According to ωB97M-V/C-PCM//B3LYP-D4, H3O⁺-assisted In–P bond oxidation by H2O2 in aqueous solution for the In(OH)2(H2O)-PH2 cluster model of InP (3 further explicit waters, etchant at 1 mol/L, its parts already together, multistep oxidation) (remark: this method missed its lab check; includes the metal's uptake of water; the metal may hold too few waters) has a Gibbs energy ΔG of the post-reactive complex relative to the reactants at infinite separation (25 °C) of -376.7 kJ/mol.
According to ωB97M-V/SMD//B3LYP-D4, the third transition state in the aqueous cleavage of the Si-O bond of SiF2-O in the ring SiF2O(SiH2O)3 (a cluster model of SiO2) by HF2⁻ (3 further explicit waters, etchant at 1 mol/L, associative path; at this point: H transfer) has a Wiberg index of the scissile Si–O bond to the leaving group of 0.42, an IAO partial charge of the central Si of 1.95 e and a partial charge on the leaving oxygen from intrinsic atomic orbital analysis of -0.90 e.
According to CCSD(T)//ωB97X-D3(BJ), Cl⁻ production by DEA to gas-phase InH2Cl with InH2 as the neutral fragment (remark: not checked against measurements) has a thermochemical onset at 0 K of 0.67 eV.
According to DFT-r2SCAN, interstitial H near the interface of nitrided SiO2 on 4H-SiC(11-20) (3.8 Å into the amorphous SiO2 from interface 2, bonded to 1 N at charge +1, bonded to 1 Si at charge -1) (remark: one site in one model; its depth differs with its charge; the same calculation in HSE06 missed its lab check) has a Hubbard U of the defect level, U_eff, with q = 0 as the middle charge state of -2.47 eV.